First-principles data

Compound  Space group  Case  Functional  Remark  Result
ammonium beryllium phosphate (NH<sub>4</sub>BePO<sub>4</sub>)  Pna2<sub>1</sub>, #33  -  r2SCAN meta-GGA  -  largest component of the Pockels tensor 0.92 pm/V; (n³r)_max 3.64 pm/V; largest n³r divided by the dielectric constant along the field 0.59 pm/V
Al2 Cs2 O10 Si3  Fdd2, #43  electrons in the conduction band  HSE06 with spin–orbit coupling  -  Seebeck coefficient (1e+18 cm⁻³ doping, 900 K) -534 uV/K; Seebeck coefficient (1e+19 cm⁻³ doping, 900 K) -338 uV/K; Seebeck coefficient (1e+20 cm⁻³ doping, 900 K) -156 uV/K
alpha′-gallium sesquisulfide  Cc, #9  holes  r2SCAN with spin–orbit coupling  -  Seebeck coefficient (1e+18 cm⁻³ doping, 600 K) 714 uV/K; Seebeck coefficient (1e+19 cm⁻³ doping, 600 K) 516 uV/K; Seebeck coefficient (1e+20 cm⁻³ doping, 600 K) 320 uV/K; Seebeck coefficient (1e+21 cm⁻³ doping, 600 K) 134 uV/K
Cu2 S2 Sr1  Pnma, #62  -  r2SCAN meta-GGA  -  ⟨ħω_LO⟩ 28 meV
silver copper sulfide (AgCuS)  Pnma, #62  -  r2SCAN meta-GGA  without LO-TO splitting  highest optical phonon frequency at Γ 343 1/cm
Be1 Cd1 O2  Pna2<sub>1</sub>, #33  calculated at 300 K  r2SCAN meta-GGA  -  third-order anharmonic force in classically sampled thermal configurations as a percent of the harmonic force 16; Γ<sub>4ph</sub> as a percentage of Γ<sub>total</sub> for heat-carrying phonons 7; coherences' conductivity κ<sub>C</sub> as a percentage of total lattice thermal conductivity 6
O3 Rb3 Tl1  P2<sub>1</sub>/c, #14  holes  r2SCAN with spin–orbit coupling  The holes are so heavy that they may hop rather than move in bands, which the calculation assumes  Seebeck coefficient (1e+18 cm⁻³ doping, 600 K) 846 uV/K; Seebeck coefficient (1e+19 cm⁻³ doping, 600 K) 648 uV/K; Seebeck coefficient (1e+20 cm⁻³ doping, 600 K) 450 uV/K; Seebeck coefficient (1e+21 cm⁻³ doping, 600 K) 252 uV/K
S2 Sn1 Sr2 Te2  P2<sub>1</sub>/m, #11  electrons in the conduction band  r2SCAN with spin–orbit coupling  The undoped crystal's own electrons and holes change the coefficient by 10 μV/K or more up to 10¹⁸ per cm³ at 600 K and up to 10¹⁹ at 900 K, and the second set's often at heavier doping and lower temperature too. Those values hang on the gap, and on giving electrons and holes the same relaxation time. r2SCAN usually makes a gap too narrow. HSE06 gives these bands a gap of 0.87 eV  Seebeck coefficient (1e+18 cm⁻³ doping, 600 K) -490 uV/K; Seebeck coefficient (1e+19 cm⁻³ doping, 600 K) -324 uV/K; Seebeck coefficient (1e+20 cm⁻³ doping, 600 K) -147 uV/K; Seebeck coefficient (1e+21 cm⁻³ doping, 600 K) -54 uV/K